orthorhombic Si2CN4 (silicon carbodiimide nitride) [Aea2], substitutional W on the Si site (WSi); r²SCAN with HSE06 band edges (remark: spin-orbit coupling matters here, and is left out; less sure for a partly filled d or f shell; a charge may not be stable; an unsure finite-size correction; the carriers may be the host's own; the host's gap may be too narrow); trap level Et − Ev (2-/3-) 5.50 eV; trap depth Ec − Et (2-/3-) 0.27 eV; trap level Et − Ev (3-/4-) 5.72 eV; trap depth Ec − Et (3-/4-) 0.05 eV
monoclinic Al7BN8 [Cm], substitutional Cr on the Al site (CrAl), ordered-alloy cell, site 4b, N coordination number 4, mean interatomic distance to these N atoms 1.90 Å; HSE06 (remark: less sure for a partly filled d or f shell; the host's gap may be too narrow; this method missed its lab check); trap level Et − Ev (2+/1+) 0.76 eV; trap depth Ec − Et (2+/1+) 4.29 eV; trap level Et − Ev (1+/0) 2.40 eV; trap depth Ec − Et (1+/0) 2.64 eV; trap level Et − Ev (0/1-) 3.36 eV; trap depth Ec − Et (0/1-) 1.69 eV
zinc blende boron nitride, B vacancy (VB), spin state with total moment 2 μB for defect charge +1 and 3 μB for defect charge 0, metastable form of the defect at charge +1; r2SCAN (remark: may be a broken-symmetry spin state; one charge would lose its carrier to a band; this method missed its lab check); trap level Et − Ev (1+/0) -0.22 eV; trap depth Ec − Et (1+/0) 5.22 eV
adsorbed Pt atom (Pt_ad) on free-standing monolayer 1T-ZrS2; r²SCAN+rVV10+SOC (remark: one charge is never the lowest in HSE06 (negative U); such values missed their lab check); trap level Et − Ev (1+/0) 0.13 eV; trap depth Ec − Et (1+/0) 1.37 eV; vacuum-aligned ε(+1/0) -6.63 eV
zinc blende gallium phosphide, substitutional Re on the Ga site (ReGa), charge-state-specific ground-state geometry; r2SCAN (remark: not checked against measurements); trap level Et − Ev (1+/0) 0.18 eV; d(ET − EV)/dp, +1/0 level -16 meV/GPa; pressure derivative of the (+1/0) level depth below the conduction-band minimum -4 meV/GPa
zircon (ZrSiO4), complex formed by substitutional La on the Zr site and substitutional Y on the Zr site (LaZr–YZr), charge-state-specific ground-state geometry; HSE06 (remark: not checked against measurements); trap level Et − Ev (1+/0) 0.25 eV; d(ET − EV)/dp, +1/0 level -3 meV/GPa; pressure derivative of the (+1/0) level depth below the conduction-band minimum 30 meV/GPa
an extra W atom in hydrogenated amorphous silicon, with 10% H, mean over cells' lowest sites; HSE06 on r²SCAN geometries (remark: not checked against measurements; a learned potential made the glass; charge or spin leaves the guest in some cells); trap level Et − Ev (1+/0) 0.54 eV
Ir atom inserted into amorphous SiBCN containing 8% H, cell average, taking the minimum-energy configuration from each cell; r2SCAN (remark: not checked against measurements; the glass is a bond-switching model; the guest binds to a flaw of the glass in some cells; an electronic state is unsure; a charge between them is left out, as it didn't stay on the guest); trap level Et − Ev (1+/1-) 0.98 eV